{"formula": "rhombohedral PtNi3", "sg": "R-3m, #166", "case": "+1.5% shear strain between [1-100] and [0001]", "xc": "HSE06", "net magnetic moment [μB per atom]": 0.82, "measured": "unstrained Ni0.75Pt0.25 (alloy): saturation moment per atom 0.44 μB"}
{"formula": "hexagonal NaCaAt3", "sg": "P6_3/mmc, #194", "case": "at 3 GPa", "xc": "r2SCAN+D4", "lowest optical phonon at the zone centre (negative if imaginary) [cm⁻¹]": -69.61, "mean electronic relative permittivity": 4.246, "long-wavelength refractive index (mean over directions)": 2.061, "birefringence (extraordinary less ordinary index)": -0.065}